With vdW-DF3-opt2, we obtain for the F_C defect in MAX-phase Ti2GaC (site fraction 1/8) (remark: doubtful: it includes the strain energy of another functional's geometry) a substitution energy of -1.25 eV.
With r²SCAN, we obtain for the neutral Lu_Rh defect in LuRh2 Laves phase (calculated in a cell of 24 atoms) a mean radial displacement of the defect's first coordination shell (positive outward) of 0.017 Å and a largest displacement magnitude among host-lattice atoms of 0.111 Å.
With GGA-PBEsol, we obtain for LuSc2CuO6 [#2] a cell volume per atom of 11.2 A^3/atom.
Calculations on a 2D sheet of Zr2Sn2S7Se [#6] (2 layers thick) with r2SCAN+rVV10 yield a cleavage energy E_cl of 0.29 J m-2.